DFT results

According to r2SCAN, harmonic, PbCl2 in Fm-3m has a lowest Γ-point optical phonon frequency (r2SCAN, negative if imaginary) of 68 cm^-1, an ω_max(Γ) (r2SCAN, no LO-TO splitting) of 178 cm^-1, a lowest wavenumber of the cell-doubling phonons calculated with r2SCAN (negative if imaginary) of 27 cm^-1, a r2SCAN imaginary soft-mode frequency (most negative value, 0 if none) of 0 cm^-1, a r²SCAN maximum phonon frequency ω_max of 210 cm^-1 and a mode-averaged phonon frequency ω_avg from the r2SCAN meta-GGA of 105 cm^-1.

At the r2SCAN, harmonic level, tetragonal NaLiMoO₄ in P4₁22 (element: Li) shows a lowest Γ-point optical phonon frequency (r2SCAN, negative if imaginary) of 68 cm^-1, an ω_max(Γ) (r2SCAN, no LO-TO splitting) of 909 cm^-1, a lowest wavenumber of the cell-doubling phonons calculated with r2SCAN (negative if imaginary) of 49 cm^-1, a r2SCAN imaginary soft-mode frequency (most negative value, 0 if none) of 0 cm^-1, a r²SCAN maximum phonon frequency ω_max of 922 cm^-1 and a mode-averaged phonon frequency ω_avg from the r2SCAN meta-GGA of 360 cm^-1.